Computed values

Within ωB97M-V//r2SCAN+rVV10, the reaction Zn* + F* + H(Me2amd)(g) → Zn(Me2amd)* + HF(g) (Me2amd = N,N'-dimethylacetamidinate) at the added Zn atom (originally bonded to 5 F) on ZnF2(110) carrying one additional ZnF2 formula unit (1.65 nm² cell) (remark: not checked against measurements) is found to have a reaction energy of ligand uptake of -0.60 eV.

Within rev-vdW-DF2//r2SCAN+rVV10, the reaction Sc* + F* + iPrOH(g) → Sc(OiPr)* + HF(g) at a top Sc atom (originally bonded to 5 F) on five-coordinate site of ScF3(100) (1.62 nm² cell) (remark: not checked against measurements; includes a rearrangement of the surface) is found to have a reaction energy of ligand uptake of 0.29 eV.

Within HSE06-D3(BJ)//r2SCAN+rVV10, the reaction Zr* + CH3CN(g) → Zr(CH3CN)* at the added Zr atom (originally bonded to 6 F) on β-ZrF4(100) bearing one additional ZrF4 unit (1.54 nm² cell) (remark: not checked against measurements) is found to have a reaction energy of ligand uptake of -1.49 eV.

The reaction Al* + F* + CH3SH(g) → Al(SCH3)* + HF(g) at a top Al atom (originally bonded to 3 F and 3 O) on fluorinated α-Al2O3 (0001) surface with an F coverage of 10.2 nm⁻² (in a rebuilt form of the surface, 1.37 nm² cell) was studied in RPBE//r2SCAN+rVV10 (remark: not checked against measurements; the surface has many rebuilt forms, and lower ones may exist), where its reaction energy of ligand uptake equals 0.26 eV.

Within r2SCAN+rVV10, the reaction Sn(OCH3)3* + F* + CH3OH(g) → Sn(OCH3)4* + HF(g) at a top Sn atom (originally bonded to 5 O and 1 F) on fluorinated rutile SnO2(110) (9.3 F/nm²) (1.29 nm² cell) (remark: not checked against measurements; a state may be metastable; sensitive to the slab's thickness) is found to have a reaction energy of ligand uptake of 0.22 eV.

Within r2SCAN+rVV10, the reaction HfH3* + F* + H2(g) → HfH4* + HF(g) at the added Hf atom (originally bonded to 6 F) on HfF4(100) carrying one additional HfF4 formula unit (1.52 nm² cell) (remark: not checked against measurements) is found to have a reaction energy of ligand uptake of 1.55 eV.

The reaction CoCl2(CO)* + CO(g) → CoCl2(CO)2* at a top Co atom (originally bonded to 5 O) on CoO (100) surface, no adsorbates (1.42 nm² cell) was studied in RPBE//r2SCAN+rVV10 (remark: not checked against measurements; a state is an ion pair, not a neutral adsorbed molecule; a state may be metastable; another spin state is close in energy; its electronic state is in doubt), where its reaction energy of ligand uptake equals -0.76 eV.

The reaction Al* + NMe3(g) → Al(NMe3)* at a top Al atom (originally bonded to 5 F) on five-coordinate site of α-AlF3(01-12) (1.92 nm² cell) was studied in HSE06-D3(BJ)//r2SCAN+rVV10 (remark: not checked against measurements), where its reaction energy of ligand uptake equals -1.71 eV.

Within RPBE//r2SCAN+rVV10, the reaction In* + F* + Hacnac(g) → In(acnac)* + HF(g) (acnac = 4-iminopent-2-en-2-olate) at a top In atom (originally bonded to 6 F) on InF3(01-12) (1.17 nm² cell) (remark: not checked against measurements) is found to have a reaction energy of ligand uptake of 0.30 eV.

The reaction Sr* + F* + NH3(g) → Sr(NH2)* + HF(g) at a top Sr atom (originally bonded to 7 F) on SrF2(111) slab (1.29 nm² cell) was studied in HSE06-D3(BJ)//r2SCAN+rVV10 (remark: not checked against measurements), where its reaction energy of ligand uptake equals 1.93 eV.

Within ωB97M-V//r2SCAN+rVV10, the reaction Cu* + Cl* + iPrOH(g) → Cu(OiPr)* + HCl(g) at a top Cu atom (originally bonded to 3 Cl) on CuCl(110) slab (1.60 nm² cell) (remark: not checked against measurements; the whole slab distorted, so it may not be the real surface) is found to have a reaction energy of ligand uptake of 0.81 eV.

Within rev-vdW-DF2//r2SCAN+rVV10, the reaction YCl3(NH3)* + NH3(g) → YCl3(NH3)2* at a top Y atom (originally bonded to 5 O) on (111)-oriented bixbyite Y2O3 with a clean surface (1.94 nm² cell) (remark: not checked against measurements; a state may be metastable) is found to have a reaction energy of ligand uptake of -0.38 eV.